With PBE, we obtain for Sc$_2$ZnPb (space group P4/mmm) a density of states within about 0.2 eV of the Fermi level of 0.644 states/eV per atom and a mean Fermi velocity of 3.121 10⁵ m/s.
With PBE, we obtain for Mn2CuAuIn8 (space group P422) (+2% uniaxial strain along [110], other dimensions held) a net moment of 0.02 μB per atom.
Calculations on MgAg$_2$SiTe$_4$ (space group Aem2) with PBEsol yield a volume of 30.6 Å³ per atom.
With PET-MAD-S 1.6 (machine-learned potential), we obtain for CaGe6N8 (space group Imm2) a bulk modulus of 89 GPa.
With PBE+U, we obtain for K$_2$CrMnF$_8$ (space group P2$_1$/c) a net moment of 0.58 μB per atom.
With RPBE, we obtain for GaAl$_4$Sb$_5$ (space group I-4) (remark: doubtful: it includes the strain energy of another functional's geometry) an energy of formation of -0.20 eV per atom.
With PBE, we obtain for Al$_2$Cd (space group I4/mmm) a density of 4.869 g/cm³, a mean distance to the nearest neighbour of 2.891 Å, a lattice constant a of 3.035 Å, a lattice constant c of 12.32 Å and a mean distance from the Cd site to its 12 nearest neighbours of 3.044 Å.
With HSE06@PBE, we obtain for Cs6OI4 (space group R-3c) a calculated band gap of 3.23 eV.
Calculations on In$_5$PAs$_4$ (space group R3m) with r2SCAN (remark: doubtful: the gap is so narrow that the bands may be inverted) yield a mean electron mass of 0.02 electron masses.
Calculations on ScAl$_3$O$_6$ (space group R3) (-1.5% (0001) biaxial strain) with GW (G0W0 from PBE) yield a calculated band gap of 8.25 eV.
Calculations on AgIn$_3$As$_2$Se$_2$ (space group P-4m2) with PBEsol yield a bulk modulus of 55 GPa.
With PBE, we obtain for PZT 50/50 (space group P4mm) an energy of formation of -2.42 eV per atom.